DFT-PBEsol run on Zr2As3PS12 in Pm (remark: doubtful: it includes the strain energy of another functional's geometry) finished: energy of mixing from ZrP2S6 and ZrAs2S6 in the P42/m structure = 1.319 meV/atom